1. O-covered Pt(111) (0.25 ML, fcc sites, 2×2), surface Pt atom (bonded to H and 9 Pt; 1.1 Å below the adsorbate-free surface's top heavy atom) beside reacted pyridine (split into C5H4N (on O and Pt) and H (on Pt)), coverage 0.94 × 10¹⁴ cm⁻²: r2SCAN ΔSCF on r2SCAN+rVV10 geometries (remark: its lab check passed, but had no case like this; other products may be lower) Pt 4f7/2 core-level binding energy relative to E_F (calibrated against one experimental peak) 71.67 eV, Pt 4f7/2 core-level shift with respect to the substrate line 0.61 eV, initial-state contribution to the Pt 4f7/2 core-level shift relative to the substrate peak 0.19 eV, final-state contribution to the Pt 4f7/2 core-level shift relative to the substrate peak 0.42 eV